| formula | symmetry | theory | computed energy gap [eV] |
|---|---|---|---|
| ZrAuCu$_{2}$ | Pmm2 | rMGGAC | 0.00 |